First-principles data

Ba₄NiZn (F-43m) by GGA-PBE -> net magnetic moment μ 0.04 μ_B/atom
BiVS₄ (P-6m2), +2.4% strain along [11-20], no Poisson relaxation by DFT-LDA -> net magnetic moment μ 0.11 μ_B/atom